Calculated properties

Experimentally, VO2 (P21/c) has a work function of 4.81 eV. Within DFT (PBEsol), the (100) surface of rutile VO2 [P42/mnm] (6.8 Å film) is found to have a work function of 5.66 eV.